Calculated properties

Within GGA-PBEsol, Bi substituting for Se (next to 2 Be and 2 Cd) in BeCd2HgSe4 (beryllium cadmium mercury selenide) (Pmm2) (1 in 16) is found to have a calculated E_gap (HOMO-LUMO) of 0.000 eV. Within PBE+D3(BJ), W2SSe3 (P2/m) is found to have a mean layer spacing of 6.321 Å. The (0 1 0) facet of HfSiO4 (Cmmm) (9.8 Å film) was studied in GGA-PBEsol, where its average nearest-neighbor distance equals 1.854 Å, its slab thickness between the outermost nuclei equals 8.889 Å and its shortest interatomic distance equals 1.726 Å. Within GGA-PBEsol, Sc3AlInN5 (scandium aluminum indium nitride) (Imm2) is found to have an average nearest-neighbor distance around Al (CN = 6) of 2.157 Å.